| compound | space group | method | result |
|---|---|---|---|
| C₁₀H₁₆Cu₃N₁₀Zn | P1̄ | r2SCAN+rVV10 | hole effective mass mh* at 17° from the b* axis 16 mₑ |
| C₂₂H₁₅ClN₂ | P1̄ | r2SCAN+rVV10 | m*h (2° off [101]) 2.0 mₑ; m*h (12° off [101̄]) 2.4 mₑ |
| InVO(PO₄) | P1̄ | r2SCAN+U | hole mass 7° off the a-axis 13 mₑ; mh at 12° to [001] 21 mₑ |
| Rb₂ZnAsH | P2₁/m | r2SCAN+rVV10 | mh* (∥ b) 0.65 mₑ; hole effective mass along the c axis 5.7 mₑ; mh* normal to the bc plane 26 mₑ |
| C₁₀H₁₂AgF₄N₂NbO₃ | Cmme | r2SCAN+rVV10 | hole effective mass along the c axis 2.1 mₑ |
| C₁₅H₁₄N₂ | Fdd2 | r2SCAN+rVV10 | hole effective mass along the c axis 4.2 mₑ; mh* (∥ b) 11 mₑ; effective mass of holes in the a direction 11 mₑ |
| AgSbBr₄ | C2/c | r2SCAN+rVV10 | hole effective mass at 4° from the normal to the ab plane 0.28 mₑ; mh* (∥ b) 0.85 mₑ; hole mass 4° off the a-axis 2.5 mₑ |
| K₄WO₅ | P1̄ | DFT (r2SCAN) | hole mass 2° off the a-axis 43 mₑ |
| Ba₃InAs₃ | Pnma | r2SCAN+rVV10 | mh* (∥ b) 0.39 mₑ; hole effective mass along the c axis 1.2 mₑ; effective mass of holes in the a direction 3.1 mₑ |
| metavariscite AlPO₄·2H₂O | - | DFT (r2SCAN) | mh at 13° to the (100) plane normal 1.9 mₑ; mh at 13° to [001] 2.6 mₑ; mh* (∥ b) 15 mₑ |
| CaSe₄Br₆ | P1̄ | r2SCAN+rVV10 | mh* (7° from b) 1.1 mₑ; mh at 11° to the (100) plane normal 2.0 mₑ; mh at 14° to [001] 3.2 mₑ |
| Cd₃(BO₃)(PO₄) | Pna2₁ | DFT (r2SCAN) | effective mass of holes in the a direction 2.8 mₑ; hole effective mass along the c axis 4.6 mₑ; mh* (∥ b) 7.1 mₑ |